First-principles data

| Formula | Symmetry | Case | Method | Remark | Result | measured |
|---|---|---|---|---|---|---|
| monoclinic MoWSTe3 | No. 12 | isolated sheet, 2 layers thick | hybrid DFT (HSE06) | - | CBM depth below vacuum 4.07 eV | - |
| orthorhombic Pd2GeSi | No. 26 | - | AM05 | - | theoretical VBM–CBM gap 0.00 eV | - |
| SnGeS2Se2 | C2/m | sheet, 2 layers | HSE06@PBE | - | ionization potential (IP) 6.27 eV | - |
| TaTi2NbO8 | Pmmm | - | DFT (PBEsol) | - | magnetic moment 0.05 μB per atom | - |
| trigonal Ga5InP6 | No. 156 | Ge on the Ga site (site 3 of 5), 1/15 substitution | DFT (r2SCAN) | doubtful | net magnetic moment of the simulation cell (spin only) 0.250 μ_B; highest spin moment of any atom 0.037 μ_B | - |
| chalcopyrite CuAlS2 | I-42d | (110) surface, 7.5 Å film | DFT (PBE) | - | ionization potential (IP) 5.53 eV | - |
| Hf3S4Se2 | Cm | - | DFT (LDA) | - | theoretical VBM–CBM gap 0.49 eV | - |
| (010)-oriented monoclinic AlIn2P2As surface | No. 8 | 10.3 Å slab | DFT (r2SCAN) | - | ionization potential (IP) 5.47 eV | - |
| trigonal In2NAs | No. 156 | - | DFT (PBE) | - | lattice parameter a 3.930 Å; c 6.660 Å; D_calc 5.938 g/cm^3; ⟨dNN⟩ 2.322 Å; mean shortest distance from In to any other atom 2.262 Å | - |
| orthorhombic TiHfO4 | No. 18 | neutral Hf-site vacancy, 24-atom cell, μi = μi(pure element) | MACE-MPA-0 (machine-learned potential) | - | ΔEf 16.09 eV | - |
| IrO2 | P42/mnm | F substituting for O, 1 in 16 | rSCAN | - | mean density of states in a window of roughly ±0.4 eV centred on EF 0.464 states/eV per atom | - |
| GeSb2Te4 | - | isolated sheet | HSE06@PBE | doubtful | ionization potential (IP) 4.68 eV | - |
| Ga2TeSe | P3m1 | - | PBE+D3(BJ) | - | volume 27.1 Å3/atom | - |
| CdZn3Te4 | P3m1 | neutral Zn vacancy (site 2 of 3), 32-atom cell | DFT (PBE) | - | net magnetic moment of the simulation cell (spin only) 0.000 μ_B; highest spin moment of any atom 0.000 μ_B | - |
| (11-20)-oriented trigonal PtSeTe surface | No. 156 | 5.9 Å slab | DFT (r2SCAN) | doubtful: it includes the strain energy of another functional's geometry | surface formation energy 0.78 J/m^2 | - |
| Lu3GaO6 | R-3 | neutral Ga vacancy (site 2 of 2), 40-atom cell, from the pure elements | DFT (PBE) | doubtful: it includes the strain energy of another functional's geometry | ΔEf 8.63 eV | - |
| NbGe2 | P3212 | - | DFT (PBE) | doubtful: the average over energy may be far from the value at the Fermi level itself, and can even change the other way | mean density of states in a window of roughly ±0.4 eV centred on EF 0.365 states/eV per atom | - |
| anatase (TiO2) | - | (110) face, 6.7 Å slab | DFT (PBEsol) | - | theoretical VBM–CBM gap 2.19 eV | bulk TiO2 (anatase, I41/amd): band gap = 3.2 eV (bulk value) |
| (110)-oriented cubic RuMoSi surface | No. 216 | 6.1 Å slab | DFT (PBEsol) | - | theoretical VBM–CBM gap 0.00 eV | - |
| orthorhombic SrBaSi4 | No. 20 | - | PBE+D3 | - | theoretical VBM–CBM gap 0.00 eV | - |
| CaCl2 | - | (111) film, about 8 Å thick, with F for the outermost Cl | DFT (PBEsol) | - | CBM depth below vacuum 1.53 eV | - |
| ScLuO3 | C2/m | (001) surface, 11.7 Å film | PW91 | doubtful: it includes the strain energy of another functional's geometry | surface formation energy 0.93 J/m^2 | - |
| NbO2 | P63/mmc | sheet, 4 layers | PBE+D3(BJ) | - | ⟨dNN⟩ 2.076 Å; thickness d from the bottommost to the topmost atom 16.70 Å; average layer spacing d_avg 4.780 Å | - |
| (010)-oriented orthorhombic NbYO4 surface | No. 44 | 9.9 Å slab | HSE06@PBE | - | ionization potential (IP) 7.91 eV | - |